First-principles data

At the PBEsol level, the neutral cadmium vacancy (site 3 of 3) in Cd$_5$S$_3$Se$_2$ (C2, no. 5) (supercell size: 30 atoms) shows a calculated largest spacing between adjacent energy levels near the Fermi level of 0.944 eV and a calculated HOMO-LUMO gap of 0.000 eV. According to TM, bismuth-site antimony in Bi$_4$Si$_3$O$_{12}$ (I$\bar{4}$3d, no. 220) (1 out of 8) (remark: doubtful: it includes the strain energy of another functional's geometry) has a ΔE$_{sub}$ of 0.08 eV.